Calculated properties

| crystal | space group | theory | energy of formation [eV/atom] | expt. |
|---|---|---|---|---|
| Ba2SrUO6 | P21/c | DFT-r2SCAN | -3.35 | Ba2SrUO6 (perovskite type): formation enthalpy -3257.3 kJ/mol (298.15 K, solution calorimetry) |
| In5La3O12 | No. 230 | r2SCAN+rVV10 | -2.57 | - |
| Ba2B4Se13 | No. 14 | DFT-r2SCAN | -0.67 | - |
| Hg2SnSiP4 | I-4 | DFT-HSE06 | -0.08 | - |
| CdAlSbS | R3m | DFT-r2SCAN | -0.58 | - |
| Al14Sr12O33 | No. 82 | DFT-HSE06 | -3.11 | - |
| Ti6C4As | Cmcm | DFT-r2SCAN | -1.03 | - |
| ordered CdTe0.25Se0.75 | No. 215 | r2SCAN+rVV10 | -0.66 | - |
| V7P6O24 | No. 2 | DFT-r2SCAN | -2.50 | - |
| Be2Sr3O5 | No. 14 | DFT-r2SCAN | -2.99 | - |
| Zn3K2S4 | No. 72 | DFT-r2SCAN | -1.15 | - |
| BiPd2Te | No. 187 | r2SCAN+rVV10 | -0.36 | - |
| LiAu2Ga2 | P-3m1 | r2SCAN+rVV10 | -0.38 | - |
| Ag2BaO2 | No. 141 | DFT-r2SCAN | -1.28 | - |
| Ti5Sr5O13 | No. 83 | DFT-r2SCAN | -3.24 | - |
| chiolite-type Cr3Na5F14 | - | r2SCAN+U | -3.07 | - |